{"formula": "hydrogenated amorphous silicon carbide (SiC:H) with 42% H (modelled as Si40C44H60)", "case": "reaction Si-C + NH3 → Si-NH2 + H-C of one molecule with one Si-C bond, at one 1.91 Å bond picked as typical, with the attacked Si bonded to 4 C, and the leaving C to 1 H and 3 Si at angles of 107°, 111° and 115° to the bond, with the molecule beside it, before it reacts", "xc": "r2SCAN+rVV10", "remark": "the glass is a bond-switching model", "Si–C distance (attacked atom to leaving atom) [Å]": 1.92, "Si(attacked)–N(molecule) distance [Å]": 3.24, "distance between the N of the molecule and the transferred H [Å]": 1.01, "leaving C–transferred H separation [Å]": 4.09}
{"formula": "hydrogenated amorphous silicon carbonitride (a-SiCN:H, 39 at.% H, Si₃₆N₂₂C₂₈H₅₄ cell)", "case": "reaction Si-C + HF → Si-F + H-C of one molecule with one Si-C bond, pre-reaction complex at one representative 1.89 Å Si–C bond, attacked Si coordinated by 3 N and 1 C, leaving C by 2 H and 2 Si at 107°, 110° and 115° to that bond", "xc": "r2SCAN+rVV10", "remark": "the glass is a bond-switching model", "Si–C distance (attacked atom to leaving atom) [Å]": 1.88, "Si(attacked)–F(molecule) distance [Å]": 3.12, "distance between the F of the molecule and the transferred H [Å]": 0.99, "leaving C–transferred H separation [Å]": 2.81}
{"formula": "silicon oxycarbide (amorphous, 9 at% C, 0 at% H, model formula Si₄₂C₁₀O₆₄)", "case": "reaction Si-C + H2 → Si-H + H-C of one molecule with one Si-C bond, at one 1.89 Å bond picked as typical, with the attacked Si bonded to 2 O and 2 C, and the leaving C to 4 Si at angles of 84°, 103° and 112° to the bond, with the molecule beside it, before it reacts", "xc": "r2SCAN+rVV10", "remark": "the glass is a bond-switching model", "Si–C distance (attacked atom to leaving atom) [Å]": 1.88, "Si–H distance (attacked atom to the molecule's attacking atom) [Å]": 3.19, "H···H distance (attacking atom of the molecule to transferred atom) [Å]": 0.74, "leaving C–transferred H separation [Å]": 4.57}
{"formula": "amorphous SiBCN network in which 8% of the atoms are hydrogen (simulation cell Si₂₈B₂₄N₅₄C₈H₁₀)", "case": "reaction Si-C + H2O → Si-OH + H-C of one molecule with one Si-C bond, post-reaction structure, single representative site, starting from Si-C length 1.9 Å, attacked Si coordination 2 N + 2 C, leaving C coordination 2 B + 2 Si, angles at C of 95, 115 and 130 deg to the bond", "xc": "r2SCAN+rVV10", "remark": "the glass is a bond-switching model; other bonds change too; the attacked bond doesn't fully break", "Si–C distance (attacked atom to leaving atom) [Å]": 2.17, "Si(attacked)–O(molecule) distance [Å]": 1.86, "distance between the O of the molecule and the transferred H [Å]": 2.48, "leaving C–transferred H separation [Å]": 1.13}
{"formula": "amorphous SiOCN with 11% H (modelled as Si40O40N18C10H14)", "case": "reaction Si-C + H2 → Si-H + H-C of one molecule with one Si-C bond, at one 1.84 Å bond picked as typical, with the attacked Si bonded to 1 O, 2 N and 1 C, and the leaving C to 2 H and 2 Si at angles of 106°, 113° and 114° to the bond, in the product", "xc": "r2SCAN+rVV10", "remark": "the glass is a bond-switching model", "Si–C distance (attacked atom to leaving atom) [Å]": 2.77, "Si–H distance (attacked atom to the molecule's attacking atom) [Å]": 1.46, "H···H distance (attacking atom of the molecule to transferred atom) [Å]": 2.28, "leaving C–transferred H separation [Å]": 1.08}
{"formula": "amorphous organosilicate dielectric (SiCOH) containing one -CH3 group per silicon atom (simulated as Si₂₂C₂₂O₃₃H₆₆)", "case": "reaction Si-CH3 + H2O → Si-OH + CH4 of one molecule with one Si-CH3 bond, pre-reaction complex at one representative 1.84 Å Si–C bond, attacked Si coordinated by 3 O and 1 C, leaving C by 3 H and 1 Si at 111°, 111° and 111° to that bond", "xc": "r2SCAN+rVV10", "remark": "the glass is a bond-switching model", "Si–C distance (attacked atom to leaving atom) [Å]": 1.84, "Si(attacked)–O(molecule) distance [Å]": 4.05, "distance between the O of the molecule and the transferred H [Å]": 0.97, "leaving C–transferred H separation [Å]": 3.97}
{"formula": "organosilicate glass (SiCOH) with two methyl groups to three Si (modelled as Si27C18O45H54)", "case": "reaction Si-CH3 + HF → Si-F + CH4 of one molecule with one Si-CH3 bond, at one 1.83 Å bond picked for a low transition state, with the attacked Si bonded to 3 O and 1 C, and the leaving C to 3 H and 1 Si at angles of 109°, 110° and 113° to the bond, with the molecule beside it, before it reacts", "xc": "r2SCAN+rVV10", "remark": "the glass is a bond-switching model", "Si–C distance (attacked atom to leaving atom) [Å]": 1.83, "Si(attacked)–F(molecule) distance [Å]": 3.52, "distance between the F of the molecule and the transferred H [Å]": 0.95, "leaving C–transferred H separation [Å]": 3.65}